DFT results

According to DD-RSH-CAM, Er$_\text{Si}$ in beta-SiC (remark: this method missed its lab check) has a highest stable charge state of 1 e and a lowest thermodynamically stable charge state of -1 e.
According to DD-RSH-CAM, interstitial Mg in tetragonal PbTiO3 (P4mm) (remark: a lower state may be missing; a further charge may be stable; this method missed its lab check) has a highest stable charge state of 2 e and a lowest thermodynamically stable charge state of 0.00 e.
At the DFT-HSE06 level, Ta$_\text{i}$ in 3R-MoS$_2$ (remark: a lower state may be missing; a further charge may be stable; this method missed its lab check) shows a highest stable charge state of 3 e and a lowest thermodynamically stable charge state of 0.00 e.
At the DFT-HSE06 level, W$_\text{i}$ in HfZrO$_4$ (Cmmm) (remark: a lower state may be missing; this method missed its lab check) shows a highest stable charge state of 6 e.
At the r2SCAN with HSE06 band edges level, O$_\text{As}$ in ZB GaAs (remark: this method missed its lab check) shows a highest stable charge state of 1 e and a lowest thermodynamically stable charge state of -1 e.
At the DD-RSH-CAM level, Fe on B's site in h-BN (P63/mmc) (remark: this method missed its lab check) shows a highest stable charge state of 1 e and a lowest thermodynamically stable charge state of -2 e.
According to r2SCAN with HSE06 band edges, W$_\text{B}$ in cubic BP has a highest stable charge state of 1 e and a lowest thermodynamically stable charge state of -1 e.
At the DD-RSH-CAM level, Ti$_\text{Al}$ in Al$_7$BN$_8$ (Cm) (alloy with ordered site occupancy, 4b crystallographic site with 4 adjacent nitrogen atoms, 1.90 Å away on average) (remark: a further charge may be stable; this method missed its lab check) shows a highest stable charge state of 1 e.
According to DFT-HSE06, Bi atom adsorbed on the surface of a freestanding 1T-ZrS$_2$ monolayer (remark: a further charge may be stable; a charge is only barely stable) has a most positive stable charge state of 2 e and a minimum stable charge state of -1 e.
At the DD-RSH-CAM level, interstitial Li in zinc-blende AlAs (F-43m) (remark: a lower state may be missing; this method missed its lab check) shows a highest stable charge state of 1 e and a lowest thermodynamically stable charge state of 0.00 e.
According to r2SCAN with HSE06 band edges, Ga$_\text{Dy}$ in Dy$_2$O$_3$ (Ia-3) (at the 8a Wyckoff position with 6 O nearest neighbours, average distance 2.28 Å) has a highest stable charge state of 2 e and a lowest thermodynamically stable charge state of -2 e.
At the r2SCAN with HSE06 band edges level, B on Si's site in FeSi-type RuSi (P213) (remark: this method missed its lab check) shows a highest stable charge state of 0.00 e and a lowest thermodynamically stable charge state of -1 e.